crystal; space group; method; result
NiSbTe; No. 156; r²SCAN+rVV10; "width of the hyperbolic energy window 0.00 eV; C*ab 2; lightness in CIE L*a*b* colour space 84; CIELAB red–green component -1; CIE b* 2; plasma energy (minimum over polarisation directions) 4.42 eV"
TiNbSe4; No. 10; r²SCAN; "width of the hyperbolic energy window 0.37 eV; C*ab 16; lightness in CIE L*a*b* colour space 61; CIELAB red–green component 15; CIE b* 7; plasma energy (minimum over polarisation directions) 0.98 eV"
MgAg5Zn4; No. 20; r²SCAN; "width of the hyperbolic energy window 0.00 eV; C*ab 1; lightness in CIE L*a*b* colour space 90; CIELAB red–green component -1; CIE b* 0.00; plasma energy (minimum over polarisation directions) 4.02 eV"
YMgPd; P-62m; r²SCAN; "width of the hyperbolic energy window 0.00 eV; C*ab 15; lightness in CIE L*a*b* colour space 82; CIELAB red–green component -4; CIE b* 14; plasma energy (minimum over polarisation directions) 2.82 eV"
BaZnSbF; No. 129; r²SCAN+rVV10; "width of the hyperbolic energy window 0.04 eV; C*ab 12; lightness in CIE L*a*b* colour space 65; CIELAB red–green component 3; CIE b* -11; solar-weighted absorptance of a planar surface 69 %"
LiMgGa2; No. 139; r²SCAN; "width of the hyperbolic energy window 0.00 eV; C*ab 6; lightness in CIE L*a*b* colour space 89; CIELAB red–green component 6; CIE b* 1; plasma energy (minimum over polarisation directions) 7.99 eV"
LiMgCdIn; No. 31; r²SCAN; "width of the hyperbolic energy window 0.00 eV; C*ab 5; lightness in CIE L*a*b* colour space 91; CIELAB red–green component -1; CIE b* 4; plasma energy (minimum over polarisation directions) 5.22 eV"
Pd5AlI2; No. 139; r²SCAN; "width of the hyperbolic energy window 0.00 eV; C*ab 8; lightness in CIE L*a*b* colour space 79; CIELAB red–green component -1; CIE b* 8; plasma energy (minimum over polarisation directions) 1.40 eV"
CuZnGe; F-43m; r²SCAN; "width of the hyperbolic energy window 0.00 eV; C*ab 23; lightness in CIE L*a*b* colour space 74; CIELAB red–green component 12; CIE b* -20; plasma energy (minimum over polarisation directions) 8.16 eV"
KNaSn4; F-43m; r²SCAN; "width of the hyperbolic energy window 0.00 eV; C*ab 8; lightness in CIE L*a*b* colour space 95; CIELAB red–green component -1; CIE b* 8; plasma energy (minimum over polarisation directions) 8.05 eV"
YPtSi; No. 62; r²SCAN; "width of the hyperbolic energy window 0.00 eV; C*ab 4; lightness in CIE L*a*b* colour space 72; CIELAB red–green component 1; CIE b* 4; plasma energy (minimum over polarisation directions) 3.47 eV"
Na2CdBi; No. 225; r²SCAN; "width of the hyperbolic energy window 0.00 eV; C*ab 3; lightness in CIE L*a*b* colour space 81; CIELAB red–green component -3; CIE b* 1; plasma energy (minimum over polarisation directions) 5.01 eV"